ZnMg₂La₃ (No. 123) by DFT (r2SCAN) -> imaginary part of the interband dielectric function at 0.5 eV 57, imaginary part of the interband dielectric function at 0.75 eV 35, imaginary part of the interband dielectric function at 1 eV 40, imaginary part of the interband dielectric function at 1.25 eV 34, imaginary part of the interband dielectric function at 1.5 eV 27, imaginary part of the interband dielectric function at 2 eV 19
Sc₃PS₂ (No. 71) by DFT (r2SCAN) -> imaginary part of the interband dielectric function at 3 eV 4.4, imaginary part of the interband dielectric function at 5 eV 6.8
Al₂In₂Sr₃ (No. 71) by DFT (r2SCAN) -> imaginary part of the interband dielectric function at 0.5 eV 20, imaginary part of the interband dielectric function at 0.75 eV 23, imaginary part of the interband dielectric function at 1 eV 18, imaginary part of the interband dielectric function at 1.25 eV 19, imaginary part of the interband dielectric function at 1.5 eV 21, imaginary part of the interband dielectric function at 2 eV 13
IrBaGe₂ (No. 63) by DFT (r2SCAN) -> imaginary part of the interband dielectric function at 0.5 eV 37, imaginary part of the interband dielectric function at 0.75 eV 31, imaginary part of the interband dielectric function at 1 eV 33, imaginary part of the interband dielectric function at 1.25 eV 25, imaginary part of the interband dielectric function at 1.5 eV 19, imaginary part of the interband dielectric function at 2 eV 14
Pt₃NiY₄ (No. 6) by DFT (r2SCAN) -> imaginary part of the interband dielectric function at 3 eV 12, imaginary part of the interband dielectric function at 5 eV 7.5
SnPtCe (No. 62) by DFT (r2SCAN) -> imaginary part of the interband dielectric function at 0.5 eV 41, imaginary part of the interband dielectric function at 0.75 eV 26, imaginary part of the interband dielectric function at 1 eV 26, imaginary part of the interband dielectric function at 1.25 eV 25, imaginary part of the interband dielectric function at 1.5 eV 21, imaginary part of the interband dielectric function at 2 eV 17
Ga₄IrRu₃ (No. 47) by DFT (r2SCAN) -> imaginary part of the interband dielectric function at 3 eV 12, imaginary part of the interband dielectric function at 5 eV 6.2
BaMg3Zn (P21/m) by DFT (r2SCAN) -> imaginary part of the interband dielectric function at 3 eV 7.2, imaginary part of the interband dielectric function at 5 eV 1.9